{"formula": "FePt2Ga", "sg": "I4/mmm", "xc": "GGA-PBEsol", "lowest optical phonon at the zone centre (negative if imaginary) [cm⁻¹]": 87.44}
{"formula": "WCo4Al", "sg": "F-43m", "xc": "MACE-MPA-0 (machine-learned potential)", "lowest optical phonon at the zone centre (negative if imaginary) [cm⁻¹]": -46.70}
{"formula": "CsNa2Bi", "sg": "R-3m", "xc": "PET-OMat-S (machine-learned potential)", "lowest optical phonon at the zone centre (negative if imaginary) [cm⁻¹]": 23.00}
{"formula": "Ca2NiLi3Ga4", "sg": "P-4m2", "xc": "MACE-MPA-0 (machine-learned potential)", "lowest optical phonon at the zone centre (negative if imaginary) [cm⁻¹]": 39.68}
{"formula": "La2AlLuO6", "sg": "Pm", "xc": "MACE-MPA-0 (machine-learned potential)", "lowest optical phonon at the zone centre (negative if imaginary) [cm⁻¹]": 59.41}
{"formula": "HfTaF6", "sg": "Fm-3m", "xc": "PET-OMat-S (machine-learned potential)", "lowest optical phonon at the zone centre (negative if imaginary) [cm⁻¹]": 63.65}
{"formula": "FeCo2PtNi4", "sg": "Pmmm", "xc": "GGA-PBEsol", "lowest optical phonon at the zone centre (negative if imaginary) [cm⁻¹]": 128.5}
{"formula": "Zr5Mo2", "sg": "I4/mmm", "xc": "PET-OMat-S (machine-learned potential)", "lowest optical phonon at the zone centre (negative if imaginary) [cm⁻¹]": 57.58}
{"formula": "Ti2SiGeO8", "sg": "I-4m2", "xc": "GGA-PBEsol", "lowest optical phonon at the zone centre (negative if imaginary) [cm⁻¹]": 120.5, "mean electronic relative permittivity": 5.956, "onset of strong absorption (10 per μm) [eV]": 3.142, "reflectance at 589 nm [%]": 20.82, "refractive index at 589 nm": 2.679, "extinction coefficient at 589 nm": 0.000}
{"formula": "BClBrI", "sg": "P21/m", "xc": "PET-MAD-S 1.6+D3(BJ) (machine-learned potential)", "lowest optical phonon at the zone centre (negative if imaginary) [cm⁻¹]": 17.27}
{"formula": "CaLaSe2", "sg": "P4/mmm", "xc": "GGA-PBEsol", "lowest optical phonon at the zone centre (negative if imaginary) [cm⁻¹]": 79.03}
{"formula": "Mg2Cd2Se3Te", "sg": "C2", "xc": "GGA-PBEsol", "lowest optical phonon at the zone centre (negative if imaginary) [cm⁻¹]": 46.06, "mean electronic relative permittivity": 6.222, "long-wavelength refractive index (mean over directions)": 2.494}
{"formula": "In4O3", "sg": "I4/mmm", "xc": "MACE-MPA-0 (machine-learned potential)", "lowest optical phonon at the zone centre (negative if imaginary) [cm⁻¹]": -247.9}
{"formula": "Hf2VWC4", "sg": "C2/m", "xc": "SevenNet-0 (machine-learned potential)", "lowest optical phonon at the zone centre (negative if imaginary) [cm⁻¹]": 65.63}
{"formula": "FeCo4Ni8", "sg": "C2/m", "xc": "MEAM (force field)", "lowest optical phonon at the zone centre (negative if imaginary) [cm⁻¹]": 93.87}
{"formula": "Pd2Fe3Co2", "sg": "Imm2", "xc": "MACE-MPA-0 (machine-learned potential)", "lowest optical phonon at the zone centre (negative if imaginary) [cm⁻¹]": 65.32}
{"formula": "Sc4Sb2PS", "sg": "P4/mmm", "xc": "HSE", "lowest optical phonon at the zone centre (negative if imaginary) [cm⁻¹]": 68.99}
{"formula": "Sc4GeSe3", "sg": "Cmmm", "xc": "PET-OMat-S (machine-learned potential)", "lowest optical phonon at the zone centre (negative if imaginary) [cm⁻¹]": 94.31}
{"formula": "MoWO6", "sg": "P4mm", "case": "under biaxial strain of -1% in the (001) plane", "xc": "r²SCAN", "lowest optical phonon at the zone centre (negative if imaginary) [cm⁻¹]": -191.5}
{"formula": "AuSnSb", "sg": "P213", "xc": "PET-MAD-S 1.6 (machine-learned potential)", "lowest optical phonon at the zone centre (negative if imaginary) [cm⁻¹]": 46.80}
{"formula": "VSn3S5Se3", "sg": "Cm", "xc": "SevenNet-0 (machine-learned potential)", "lowest optical phonon at the zone centre (negative if imaginary) [cm⁻¹]": 38.91}
{"formula": "BaNbB4", "sg": "P6/mmm", "xc": "PET-OMat-S (machine-learned potential)", "lowest optical phonon at the zone centre (negative if imaginary) [cm⁻¹]": 109.3}
{"formula": "Mg6TiO8", "sg": "Fm-3m", "case": "-1% [001] uniaxial strain", "xc": "HSE", "lowest optical phonon at the zone centre (negative if imaginary) [cm⁻¹]": 190.8}
{"formula": "Rb2NaMnH6", "sg": "P-3m1", "xc": "SevenNet-0 (machine-learned potential)", "lowest optical phonon at the zone centre (negative if imaginary) [cm⁻¹]": -477.1}